DFT results

With r²SCAN+rVV10//rev-vdW-DF2, we obtain for loss of one H atom from adsorbed CH3 to the surface, forming CH2* and H*, on Al-terminated Al3Ti(110) (remark: not checked against measurements) a reaction energy at infinite separation of the adsorbed species of 0.12 eV.
With ωB97X-D3(BJ), we obtain for the gas-phase conversion of TiCl4 to Ti(SiCl3)Cl3 via silylation by SiHCl3 with release of HCl a length of the reacting Ti–Cl bond in the first reactant of 2.16 angstrom, a Mayer bond index for the Ti-Cl bond that reacts in the first reactant of 1.20, a Hirshfeld partial charge on the Ti atom of the first reactant of 0.42 e, an internuclear distance of the reacting H–Si bond in the second reactant of 1.47 angstrom and a second-reactant Mayer bond order for the H–Si bond that undergoes reaction of 0.94.